First-principles data

6-atom Cu nucleus on H-terminated Si(110) (1 H per top Si), most favorable adsorption geometry found, cluster unreacted with the surface by r2SCAN+rVV10 (remark: this method missed its lab check; includes a change of depth between the clusters; a larger cell may hold a lower, longer shape; rests on an intact structure that is metastable against reacting with the surface) → energy to split into adsorbed clusters of 4 and 2 atoms 1.68 eV